DFT results

Formula  System  Functional  Remark  Interfacial Al–Hf contact density (Al in the film, Hf in the electrode) [per nm²]  d_min(Al_film–Hf_electrode) [Å]  Mean interfacial bond length between film Al and electrode Hf [Å]
wurtzite-phase AlN (0001) layer between two grounded Hf-terminated HfN (111) contacts  8 cation planes thick, rock-salt HfN strained to fit the film, abrupt single-domain model, at the interface that the polarization points toward  r²SCAN+rVV10  not checked against measurements  36.0  3.00  3.00